DFT results

Q: What does r²SCAN+SOC give for MgCdGe2P4 (I-4)?
A: The Seebeck coefficient at zero doping and T = 900 K is -211 μV K⁻¹.

Q: What does HSE06+SOC give for Ge4Se3S (P-1)?
A: The intrinsic Seebeck coefficient along the direction of highest electrical conductivity at 900 K is -516 μV K⁻¹, the Seebeck coeff. (intrinsic, 2nd most conductive direction, 900 K) is -447 μV K⁻¹ and the thermopower S at 900 K (undoped, direction of third-highest electrical conductivity) is -151 μV K⁻¹.